Simulation summary

DFT (PBE) predicts that CaRh₂B₂ (Fddd) has an incompressibility of 152 GPa. DFT (PBE) gives YTiGe (P4/nmm) an incompressibility of 87 GPa. DFT (PBE) predicts that L12 Pt₃Sn (Pm-3m) has an incompressibility of 198 GPa. DFT (r2SCAN) gives Ta₆SnGe (Pm-3) (treated as non-magnetic) an incompressibility of 196 GPa. r2SCAN+rVV10 predicts that Tl₄YAgTe₄ (P2₁/m) has an incompressibility of 27 GPa. DFT (r2SCAN) predicts that BaMgZnP2 (P-3m1) has an incompressibility of 59 GPa. DFT (r2SCAN) gives Mn2Co2C (P4/mmm) an incompressibility of 149 GPa. DFT (r2SCAN) predicts that Ta₃C₂ (P6₃/mmc) has an incompressibility of 293 GPa. DFT (PBE) gives LaY₂In₃ (P-3m1) an incompressibility of 54 GPa. DFT (r2SCAN) gives Pd₂BeSi (P2₁) (treated as non-magnetic) an incompressibility of 179 GPa. r2SCAN+rVV10 gives BaNiSi2O6 (I4/mmm) an incompressibility of 93 GPa. DFT (r2SCAN) predicts that ScIn9 (C2/m) has an incompressibility of 50 GPa. DFT (PBE) gives rock salt sodium chloride (Fm-3m) an incompressibility of 24 GPa. In the lab, it shows a bulk modulus of 24 GPa (300 K). DFT (r2SCAN) predicts that Li₃Lu₃Sn₂Ge (P-62m) (treated as non-magnetic) has an incompressibility of 59 GPa. DFT (r2SCAN) predicts that CaWMoO₇ (P1) has an incompressibility of 68 GPa. DFT (r2SCAN) gives Zr₆NiTe₂ (P-62m) an incompressibility of 121 GPa.